SiCl on W(110) | rev-vdW-DF2 (remark: this method missed its lab check; some starts fell apart, so it may be short-lived) | formation energy w.r.t. SiH4(g) + HCl(g) + H2(g): -2.58 eV
BO adsorbate on Al-terminated γ-TiAl (110) | RPBE//rev-vdW-DF2 (remark: the same calculation in rev-vdW-DF2 missed its lab check) | formation energy w.r.t. BH3(g) + H2O(g) + H2(g): -1.68 eV
interstitial oxygen in amorphous InGaZnO4, site-averaged, EF at the CBM, relative to ½O2 | HSE06 (remark: a learned potential made the glass; not checked against measurements, and a related check on crystals missed) | formation energy of the defect in the 0 charge state: 0.97 eV | formation energy of the defect in the -2 charge state: -1.03 eV
SiH2N(CH3)2 on Mo(111) | optB88-vdW//rev-vdW-DF2 (remark: the same calculation in rev-vdW-DF2 missed its lab check) | E_form using CH4, NH3, SiH4 and H2 gases as references: -1.51 eV